First-principles data

| Crystal | Space group | Case | Method | Remark | Result |
|---|---|---|---|---|---|
| Pb3Sn2SeTe4 | I4/mmm | (100) surface, 4.5 Å film | HISS | - | valence band maximum below the vacuum level 5.21 eV |
| CdZnS2 | F-43m | - | HSE06 hybrid DFT | - | computed width of the largest electronic gap close to E<sub>F</sub> 2.463 eV; computed E<sub>gap</sub> (HOMO-LUMO) 2.463 eV |
| WSnS4 | C2/m | sheet, 4 layers | rev-vdW-DF2 | doubtful | work function φ 6.07 eV |
| O1-nickel dioxide | P-3m1 | Hf-for-Ni substitution (Hf<sub>Ni</sub>), 1 of 9 replaced | r2SCAN+rVV10 | - | computed width of the largest electronic gap close to E<sub>F</sub> 0.844 eV; computed E<sub>gap</sub> (HOMO-LUMO) 0.844 eV |
| LaPt<sub>3</sub>B | P4mm | - | DFT (PBEsol) | - | elastic stiffness c33 270.4 GPa; elastic stiffness c44 58.61 GPa; Voigt-Reuss-Hill Poisson ratio ν<sub>VRH</sub> 0.340 |
| WNi<sub>2</sub> | - | (110) surface slab, ~11 Å thick ({111} of the parent cubic lattice), outermost Ni replaced by Fe | HSE06 hybrid DFT | - | computed band gap 0.00 eV |
| NaSr2RuO6 | P21/c | neutral Na-on-Ru antisite, 40-atom cell, from the pure elements | PET-OMat-S (machine-learned potential) | - | energy of formation 8.04 eV |
| YCo<sub>2</sub>Ge<sub>2</sub> | I4/mmm | (100) surface, film thickness 3.9 Å | DFT (PBEsol) | - | surface formation energy 1.83 J/m² |
| Ti<sub>3</sub>CN<sub>2</sub> | Cmcm | (001) surface, film thickness 8.5 Å | HISS | doubtful: it includes the strain energy of another functional's geometry | surface formation energy 1.59 J/m² |
| La2Ag2Al3 | C2/m | Si substituting for Al (5-fold site), 1 in 12 | r2SCAN meta-GGA | - | substitution energy E<sub>sub</sub> -0.19 eV |
| Ta3Al | Cmcm | - | SevenNet-l3i5 (machine-learned potential) | - | cell volume per atom 17.6 Å^3/atom |
| GaAl<sub>6</sub>P<sub>2</sub>As<sub>5</sub> | Imm2 | neutral vacancy on the As sublattice (V<sub>As</sub>) (site 1 of 5), vs. pure elements, 28 atoms/cell | r2SCAN+SOC | doubtful: it includes the strain energy of another functional's geometry | energy of formation 4.24 eV |
| ZnCd<sub>3</sub>Se<sub>4</sub> | P-43m | neutral vacancy on the Se sublattice (V<sub>Se</sub>), vs. pure elements, 32 atoms/cell | MACE-MPA-0 (machine-learned potential) | - | energy of formation 2.58 eV |
| Y<sub>2</sub>S<sub>2</sub>Se | Immm | As-for-S substitution (As<sub>S</sub>), 1 of 14 replaced | HSE06 hybrid DFT | - | computed E<sub>gap</sub> (HOMO-LUMO) 1.045 eV; total spin moment per cell 1 μ_B; maximum atom-resolved spin moment 0.515 μ_B |
| zirconium triiodide | P-31m | neutral vacancy on the Zr sublattice (V<sub>Zr</sub>), supercell of 24 atoms | r2SCAN+D3(BJ) | - | mean outward NN displacement Δr around the defect -0.093 Å; max. displacement of host atoms 0.370 Å |
| KCuH<sub>2</sub> | I-42d | - | r2SCAN meta-GGA | - | elastic stiffness c33 48.48 GPa; elastic stiffness c44 16.86 GPa; Voigt-Reuss-Hill Poisson ratio ν<sub>VRH</sub> 0.293; longitudinal sound velocity v<sub>l</sub> (polycrystalline) 4.314 km s⁻¹; shear sound speed (polycrystalline) 2.335 km s⁻¹; Debye temperature from elastic wave velocities 327.2 K |
| Al2SiSe | I-42d | - | HSE06 hybrid DFT | - | cell volume per atom 23.4 Å^3/atom |
| La<sub>4</sub>Co<sub>2</sub>Sn<sub>5</sub> | C2/m | - | SCAN+rVV10 | - | mean density of states in a window of roughly ±0.4 eV centred on E<sub>F</sub> 0.701 states/eV per atom |
| Hf<sub>5</sub>Ru<sub>4</sub>In | P4/mmm | - | DFT (PBEsol) | - | computed band gap 0.00 eV |
| Cd<sub>5</sub>S<sub>2</sub>Se<sub>3</sub> | Imm2 | (100) surface, film thickness 4.2 Å | BEEF-vdW | - | computed band gap 1.96 eV |
| MoRh<sub>2</sub>Zn | P4/mmm | - | HSE06 hybrid DFT | - | mean density of states in a window of roughly ±0.2 eV centred on E<sub>F</sub> 0.422 states/eV per atom; average Fermi velocity 7.745 10⁵ m/s |
| Mg<sub>2</sub>TaPt<sub>3</sub> | P4/mmm | Cd-for-Mg substitution (Cd<sub>Mg</sub>), 1 of 8 replaced | r2SCAN meta-GGA | - | mean density of states in a window of roughly ±0.4 eV centred on E<sub>F</sub> 0.406 states/eV per atom |
| MgLa2IrO6 | - | (010) film, about 8 Å thick | HSE06 hybrid DFT | - | valence band maximum below the vacuum level 5.50 eV |
| Cs2Li3At5 | C2/m | (010) surface, 4.8 Å film | HSE06 hybrid DFT | - | surface formation energy 0.08 J/m² |
| Fe5Al4Si | P4/mmm | - | r2SCAN meta-GGA | doubtful: it relaxed to a cell whose proportions differ from the given one's by over 8% | cell volume per atom 11.9 Å^3/atom |
| Zr<sub>2</sub>Ni<sub>3</sub>CuGa<sub>2</sub> | P3m1 | Sn-for-Ga substitution (Sn<sub>Ga</sub>) (next to 3 Cu and 3 Ni), 1 of 8 replaced | HSE06 hybrid DFT | - | mean density of states in a window of roughly ±0.4 eV centred on E<sub>F</sub> 0.410 states/eV per atom |
| LiSb<sub>3</sub>O<sub>8</sub> | P2<sub>1</sub>/c | - | r2SCAN+D3(BJ) | - | computed width of the largest electronic gap close to E<sub>F</sub> 2.046 eV; computed E<sub>gap</sub> (HOMO-LUMO) 2.046 eV |
| Zr<sub>3</sub>Pd<sub>4</sub>Sb<sub>2</sub>As<sub>2</sub> | I-42m | - | HSE06 hybrid DFT | - | average electron effective mass 0.27 m_e |
| TiTaMo2 | P4mm | (110) surface, 8.9 Å film | r2SCAN meta-GGA | - | computed band gap 0.00 eV |
| Al<sub>5</sub>N<sub>2</sub>AsSb<sub>2</sub> | Imm2 | - | DFT (PBEsol) | - | mean density of states in a window of roughly ±0.4 eV centred on E<sub>F</sub> 0.218 states/eV per atom |
| AgGaSeTe | I212121 | Cu substituting for Ag, 12.5% Cu | HSE06 hybrid DFT | - | a-axis length 6.087 Å; b 6.261 Å; c lattice constant 11.57 Å; ⟨d<sub>NN</sub>⟩ (dopant site, 4-fold coordination) 2.593 Å; ΔV/V (per-atom volumes) -1.400 % |
| K<sub>4</sub>H<sub>3</sub>F | I4/mmm | neutral vacancy on the F sublattice (V<sub>F</sub>), vs. pure elements, 32 atoms/cell | SevenNet-l3i5+D3(BJ) (machine-learned potential) | - | energy of formation 5.55 eV |